Simulation summary

We ran HSE on anti-CdCl2-type Y<sub>2</sub>C (remark: doubtful: it includes the strain energy of another functional's geometry) and found that its E<sub>f</sub> is -0.4 eV/atom. When ordered MgSn<sub>0.5</sub>Ge<sub>0.5</sub>N<sub>2</sub> (Pmn2<sub>1</sub>, #31) is calculated with GGA-PBEsol (remark: doubtful: two programs disagree under PBEsol), the E<sub>f</sub> is -0.5 eV/atom. When Hg<sub>3</sub>Mg<sub>2</sub>Zn<sub>2</sub>Se<sub>7</sub> (P1, #1) is calculated with GGA-PBEsol, the E<sub>f</sub> is -0.6 eV/atom. When YMnSi (P4/nmm, #129) is calculated with LDA (remark: doubtful: it includes the strain energy of another functional's geometry), the E<sub>f</sub> is -0.5 eV/atom. We ran optB88-vdW on Y3ZnCu2 (P4/mmm) and found that its E<sub>f</sub> is -0.3 eV/atom. When VMn<sub>2</sub>Al (Fm-3m, #225) is calculated with GGA-PBEsol (remark: doubtful), the E<sub>f</sub> is -0.3 eV/atom. We ran r²SCAN on Y<sub>4</sub>PbGe<sub>7</sub> (Cm, #8) and found that its E<sub>f</sub> is -0.6 eV/atom. When La<sub>2</sub>PtCu (Amm2, #38) is calculated with r²SCAN, the E<sub>f</sub> is -0.7 eV/atom. We ran mBEEF on TiV<sub>2</sub>C (Cmcm, #63) (remark: doubtful: it includes the strain energy of another functional's geometry) and found that its E<sub>f</sub> is -0.4 eV/atom. When Ta<sub>3</sub>Ru (Cmcm, #63) is calculated with optB88-vdW, the E<sub>f</sub> is -0.2 eV/atom. We ran r²SCAN on Y<sub>2</sub>CuZn (P4/mmm, #123) and found that its E<sub>f</sub> is -0.3 eV/atom. When ordered Ga<sub>0.2</sub>Al<sub>0.8</sub>P<sub>0.4</sub>As<sub>0.6</sub> (I-4m2, #119) is calculated with r2SCAN+rVV10, the E<sub>f</sub> is -0.6 eV/atom.